According to transition-state theory on r2SCAN+rVV10 (no better than guessing on published processes), the initial uptake of HfI4 after the inhibitor acetylacetone (enol) (100 Pa; a layer with a one-molecule gap in each cell wherever it stays) on clean Cu(111) surface versus an a-HfO2 surface with 6.7 OH groups per nm² (precursor at 10 Pa) (remark: this method missed its lab check on sticking probabilities; first steps on ideal surfaces, not a film's selectivity; one patch of a glass that a learned potential made; this approach missed its lab check on selectivity; uptake on Cu(111) may be too high; uptake on HfO2 is rough) has a log10 of the uptake rate ratio of Cu(111) to HfO2 at 250 °C of 3.8 and a log10 of the uptake rate ratio of Cu(111) to HfO2 at 350 °C of 4.1.